First-principles data

formula  space group  theory  result
Ag$_6$PdF$_{12}$  #148  r2SCAN  rms vibrational amplitude of silver along a single axis at T = 0 K 0.046 Å; rms vibrational amplitude of palladium along a single axis at T = 0 K 0.037 Å; rms vibrational amplitude of fluorine along a single axis at T = 0 K 0.076 Å
Sm(HCO$_2$)$_3$ (samarium triformate)  #160  r2SCAN  rms vibrational amplitude of samarium along a single axis at T = 0 K 0.032 Å; rms vibrational amplitude of hydrogen along a single axis at T = 0 K 0.148 Å; rms vibrational amplitude of carbon along a single axis at T = 0 K 0.062 Å; rms vibrational amplitude of oxygen along a single axis at T = 0 K 0.065 Å
Y3Au3Bi4  I-43d  r2SCAN+rVV10  rms vibrational amplitude of yttrium along a single axis at T = 0 K 0.043 Å; rms vibrational amplitude of gold along a single axis at T = 0 K 0.036 Å; rms vibrational amplitude of bismuth along a single axis at T = 0 K 0.033 Å
Ba$_3$Hf$_2$TiO$_9$  #164  r2SCAN  rms vibrational amplitude of barium along a single axis at T = 0 K 0.035 Å; rms vibrational amplitude of hafnium along a single axis at T = 0 K 0.026 Å; rms vibrational amplitude of titanium along a single axis at T = 0 K 0.039 Å; rms vibrational amplitude of oxygen along a single axis at T = 0 K 0.059 Å
AuCrSe$_4$  #10  r2SCAN  rms vibrational amplitude of gold along a single axis at T = 0 K 0.033 Å; rms vibrational amplitude of chromium along a single axis at T = 0 K 0.043 Å; rms vibrational amplitude of selenium along a single axis at T = 0 K 0.042 Å
PrCd  #221  r2SCAN  rms vibrational amplitude of praseodymium along a single axis at T = 0 K 0.042 Å; rms vibrational amplitude of cadmium along a single axis at T = 0 K 0.049 Å
WNiP2  P63/mmc  r2SCAN  rms vibrational amplitude of tungsten along a single axis at T = 0 K 0.027 Å; rms vibrational amplitude of nickel along a single axis at T = 0 K 0.041 Å; rms vibrational amplitude of phosphorus along a single axis at T = 0 K 0.042 Å
NaMnP  #129  r2SCAN  rms vibrational amplitude of sodium along a single axis at T = 0 K 0.071 Å; rms vibrational amplitude of manganese along a single axis at T = 0 K 0.045 Å; rms vibrational amplitude of phosphorus along a single axis at T = 0 K 0.051 Å
CrRhAs  P-62m  r2SCAN  rms vibrational amplitude of chromium along a single axis at T = 0 K 0.047 Å; rms vibrational amplitude of rhodium along a single axis at T = 0 K 0.036 Å; rms vibrational amplitude of arsenic along a single axis at T = 0 K 0.038 Å
Bi2NiGaO6  R3  r2SCAN+U  rms vibrational amplitude of bismuth along a single axis at T = 0 K 0.030 Å; rms vibrational amplitude of nickel along a single axis at T = 0 K 0.039 Å; rms vibrational amplitude of gallium along a single axis at T = 0 K 0.037 Å; rms vibrational amplitude of oxygen along a single axis at T = 0 K 0.057 Å
CsY(SeO$_3$)Cl$_2$  #14  r2SCAN+rVV10  rms vibrational amplitude of cesium along a single axis at T = 0 K 0.054 Å; rms vibrational amplitude of yttrium along a single axis at T = 0 K 0.040 Å; rms vibrational amplitude of selenium along a single axis at T = 0 K 0.042 Å; rms vibrational amplitude of chlorine along a single axis at T = 0 K 0.070 Å; rms vibrational amplitude of oxygen along a single axis at T = 0 K 0.067 Å
CuP2  P21/c  r2SCAN  rms vibrational amplitude of copper along a single axis at T = 0 K 0.048 Å; rms vibrational amplitude of phosphorus along a single axis at T = 0 K 0.046 Å
MgFeRhO$_4$  #91  r2SCAN+U  rms vibrational amplitude of magnesium along a single axis at T = 0 K 0.049 Å; rms vibrational amplitude of iron along a single axis at T = 0 K 0.040 Å; rms vibrational amplitude of rhodium along a single axis at T = 0 K 0.030 Å; rms vibrational amplitude of oxygen along a single axis at T = 0 K 0.052 Å
AlPO$_4$·2H$_2$O  #14  r2SCAN  rms vibrational amplitude of aluminum along a single axis at T = 0 K 0.045 Å; rms vibrational amplitude of hydrogen along a single axis at T = 0 K 0.138 Å; rms vibrational amplitude of phosphorus along a single axis at T = 0 K 0.038 Å; rms vibrational amplitude of oxygen along a single axis at T = 0 K 0.060 Å
Ca$_3$MgMnO$_6$  #167  r2SCAN+U  rms vibrational amplitude of calcium along a single axis at T = 0 K 0.045 Å; rms vibrational amplitude of magnesium along a single axis at T = 0 K 0.050 Å; rms vibrational amplitude of manganese along a single axis at T = 0 K 0.034 Å; rms vibrational amplitude of oxygen along a single axis at T = 0 K 0.056 Å
Ca2Cu2HfS5  C2/m  r2SCAN  rms vibrational amplitude of calcium along a single axis at T = 0 K 0.058 Å; rms vibrational amplitude of copper along a single axis at T = 0 K 0.051 Å; rms vibrational amplitude of hafnium along a single axis at T = 0 K 0.034 Å; rms vibrational amplitude of sulfur along a single axis at T = 0 K 0.051 Å
Ba4Au3Si20  Pm-3n  r2SCAN  rms vibrational amplitude of barium along a single axis at T = 0 K 0.044 Å; rms vibrational amplitude of gold along a single axis at T = 0 K 0.033 Å; rms vibrational amplitude of silicon along a single axis at T = 0 K 0.050 Å
SrRh2  Fd-3m  r2SCAN  rms vibrational amplitude of strontium along a single axis at T = 0 K 0.041 Å; rms vibrational amplitude of rhodium along a single axis at T = 0 K 0.039 Å
Sr3Te2S  I4/mmm  r2SCAN+rVV10  rms vibrational amplitude of strontium along a single axis at T = 0 K 0.046 Å; rms vibrational amplitude of tellurium along a single axis at T = 0 K 0.040 Å; rms vibrational amplitude of sulfur along a single axis at T = 0 K 0.061 Å
KBa$_3$NbO$_6$  #167  r2SCAN  rms vibrational amplitude of potassium along a single axis at T = 0 K 0.055 Å; rms vibrational amplitude of barium along a single axis at T = 0 K 0.038 Å; rms vibrational amplitude of niobium along a single axis at T = 0 K 0.033 Å; rms vibrational amplitude of oxygen along a single axis at T = 0 K 0.061 Å
ZrTiMoO$_6$  #7  r2SCAN+U  rms vibrational amplitude of zirconium along a single axis at T = 0 K 0.035 Å; rms vibrational amplitude of titanium along a single axis at T = 0 K 0.040 Å; rms vibrational amplitude of molybdenum along a single axis at T = 0 K 0.031 Å; rms vibrational amplitude of oxygen along a single axis at T = 0 K 0.055 Å
GdVO$_4$ (gadolinium orthovanadate)  #125  r2SCAN  rms vibrational amplitude of gadolinium along a single axis at T = 0 K 0.031 Å; rms vibrational amplitude of vanadium along a single axis at T = 0 K 0.038 Å; rms vibrational amplitude of oxygen along a single axis at T = 0 K 0.057 Å
NiSnF6  R-3  r2SCAN+U  rms vibrational amplitude of nickel along a single axis at T = 0 K 0.041 Å; rms vibrational amplitude of tin along a single axis at T = 0 K 0.034 Å; rms vibrational amplitude of fluorine along a single axis at T = 0 K 0.063 Å
O6PdPtSr2  R-3, No. 148  r2SCAN  rms vibrational amplitude of strontium along a single axis at T = 0 K 0.040 Å; rms vibrational amplitude of palladium along a single axis at T = 0 K 0.030 Å; rms vibrational amplitude of platinum along a single axis at T = 0 K 0.026 Å; rms vibrational amplitude of oxygen along a single axis at T = 0 K 0.068 Å
CuCdVO$_4$  #63  r2SCAN  rms vibrational amplitude of copper along a single axis at T = 0 K 0.060 Å; rms vibrational amplitude of cadmium along a single axis at T = 0 K 0.039 Å; rms vibrational amplitude of vanadium along a single axis at T = 0 K 0.039 Å; rms vibrational amplitude of oxygen along a single axis at T = 0 K 0.062 Å
SrB2O4  Pbcn  r2SCAN  rms vibrational amplitude of strontium along a single axis at T = 0 K 0.040 Å; rms vibrational amplitude of boron along a single axis at T = 0 K 0.056 Å; rms vibrational amplitude of oxygen along a single axis at T = 0 K 0.063 Å
CaScAlSiO6  P21/c  r2SCAN  rms vibrational amplitude of calcium along a single axis at T = 0 K 0.049 Å; rms vibrational amplitude of scandium along a single axis at T = 0 K 0.040 Å; rms vibrational amplitude of aluminum along a single axis at T = 0 K 0.043 Å; rms vibrational amplitude of silicon along a single axis at T = 0 K 0.040 Å; rms vibrational amplitude of oxygen along a single axis at T = 0 K 0.055 Å
NiGeSe$_3$  #12  r2SCAN+rVV10  rms vibrational amplitude of nickel along a single axis at T = 0 K 0.045 Å; rms vibrational amplitude of germanium along a single axis at T = 0 K 0.043 Å; rms vibrational amplitude of selenium along a single axis at T = 0 K 0.045 Å
Cu$_3$In$_3$O$_8$  #14  r2SCAN  rms vibrational amplitude of copper along a single axis at T = 0 K 0.039 Å; rms vibrational amplitude of indium along a single axis at T = 0 K 0.033 Å; rms vibrational amplitude of oxygen along a single axis at T = 0 K 0.054 Å
Ba$_2$Mn$_2$O$_5$  #55  r2SCAN+U  rms vibrational amplitude of barium along a single axis at T = 0 K 0.034 Å; rms vibrational amplitude of manganese along a single axis at T = 0 K 0.037 Å; rms vibrational amplitude of oxygen along a single axis at T = 0 K 0.058 Å
Cs$_2$BaThS$_4$  #10  r2SCAN+rVV10  rms vibrational amplitude of cesium along a single axis at T = 0 K 0.050 Å; rms vibrational amplitude of barium along a single axis at T = 0 K 0.040 Å; rms vibrational amplitude of thorium along a single axis at T = 0 K 0.031 Å; rms vibrational amplitude of sulfur along a single axis at T = 0 K 0.055 Å
AgCoPdO$_4$  #74  r2SCAN+U  rms vibrational amplitude of silver along a single axis at T = 0 K 0.040 Å; rms vibrational amplitude of cobalt along a single axis at T = 0 K 0.033 Å; rms vibrational amplitude of palladium along a single axis at T = 0 K 0.030 Å; rms vibrational amplitude of oxygen along a single axis at T = 0 K 0.050 Å